Computed values

Q: What does r2SCAN give for monoclinic Mg31AuC48 [Cm]?
A: The mean atomic volume is 10.9 A^3/atom.

Q: What does r2SCAN give for MoMnB2 [Amm2]?
A: The bulk modulus B is 256 GPa.